DFT results

| Crystal | Symmetry | System | Method | Density of states within about 0.4 eV of the Fermi level [states/eV per atom] |
|---|---|---|---|---|
| tetragonal ordered Hf$_{0.25}$Ti$_{0.75}$N | P4/mmm, no. 123 | carbon incorporated on the nitrogen sublattice (next to 6 Ti), 12.5% C | PBEsol | 0.379 |
| cubic PdSe$_2$ | Pa$\bar{3}$, no. 205 | silver incorporated on the palladium sublattice, 1 in 8 | PW91 | 0.539 |